Computed values

According to r2SCAN, Sc3CS2 (Immm) has an unscreened Drude plasma energy of 4.15 eV, a lowest principal unscreened plasma frequency of 3.63 eV, a lowest plasmon energy of 1.45 eV, an optical transparency window width ΔE above the plasmon of 0.28 eV, an opaque-surface solar absorptance α_sol of 59 % and a luminous transmittance of a 10 nm thick film of 51 %.
According to r2SCAN, Ba3CaIrO6 (R-3c) has an elastic constant C11 of 161 GPa, an elastic constant C12 of 79.3 GPa, an elastic constant C13 of 63.6 GPa, an elastic constant C33 of 204 GPa, an elastic constant C44 of 49.9 GPa and an elastic constant C14 of 2.5 GPa.
According to r²SCAN+U, CsMo4O4(P3O10)(P2O7)2 (P-1) has a number of electrons in occupied 2p states per O atom of 4.9 and an occupied O 2p band center relative to the valence band maximum of -3.99 eV.
At the r2SCAN level, SrEuAg2Te2F2 (P4mm) shows a Eu spin moment magnitude (with SOC) of 6.75 Bohr magnetons and a total spin moment (SOC included) of 6.98 μB per formula unit.